Simulation summary

| Formula | Case | Theory | Remark | Stable charge with the Fermi level at the VBM of GaAs [e] | Stable charge with the Fermi level at the CBM of GaAs [e] |
|---|---|---|---|---|---|
| O vacancy carrying 2 added H near the interface of an Al2O3 layer on Ga-terminated GaAs(001) | 0.1 Å into the amorphous Al2O3 from interface 1, the upper cation-terminated (001) face of GaAs against Al2O3 | HISS | one site in one model; shallow levels aren't counted; the passivant doesn't stay bonded at the defect; includes a wider rearrangement of the stack | 4 | -2 |